Simulation summary

Within HSE06+D3(BJ), TaWS4 (R3m, no. 160) (1/1 superlattice) is found to have a density of states within about 0.4 eV of the Fermi level of 0.276 states/eV per atom.
Within hybrid DFT (HSE06), K2AlInSb2 (Cm) (1 + 1 superlattice) is found to have a formation energy of -0.42 eV per atom.
Zr2CoNiGe2 (Pmc21) (1 + 1 superlattice) was studied in SevenNet-0 (machine-learned potential), where its volume equals 15.8 Å³ per atom.
MoWV8 (P4/n) (2 + 2 superlattice) was studied in MACE-MPA-0 (machine-learned potential), where its formation energy equals -0.05 eV per atom.
Ta2AsP (Imm2, no. 44) (3/3 superlattice) was studied in DFT (r2SCAN), where its density equals 11.71 g/cm³, its mean distance to the nearest neighbour equals 2.560 Å, its lattice constant a equals 3.374 Å, its lattice constant b equals 3.387 Å, its lattice constant c equals 34.81 Å and its mean distance from P to its 6 nearest neighbours equals 2.551 Å.
Fe2KSe2 (I4/mmm, no. 139) was studied in DFT-PBEsol, where its magnetic moment equals 1.16 μB per atom.
Ti6AgAu (F4132, no. 210) (2/2 superlattice) was studied in BEEF-vdW, where its density of states within about 0.4 eV of the Fermi level equals 1.274 states/eV per atom.
Sc4Ru2LiCu (P4/mmm, no. 123) (1/1 superlattice) was studied in DFT (r2SCAN), where its formation energy equals -0.42 eV per atom.
Within MS-PBEl, BaSrSb4 (P-1) (2 + 2 superlattice) (remark: doubtful: it includes the strain energy of another functional's geometry) is found to have a formation energy of -0.72 eV per atom.
Zr2WAu (P4/mmm) was studied in vdW-DF3-opt1, where its density of states within about 0.4 eV of the Fermi level equals 0.814 states/eV per atom.
Within MACE-MPA-0 (machine-learned potential), LiTaO2 (P63/mmc, no. 194) is found to have a shear modulus (Hill average) of 97.42 GPa, a Young's modulus (Hill average) of 245.9 GPa, an elastic constant C11 of 338.3 GPa, an elastic constant C12 of 130.0 GPa, an elastic constant C13 of 65.05 GPa and an elastic constant C33 of 356.1 GPa.
Within DFT-PBEsol, NbWGa (I4mm, no. 107) (remark: doubtful: two programs disagree under PBEsol) is found to have an extinction coefficient at 589 nm of 2.670.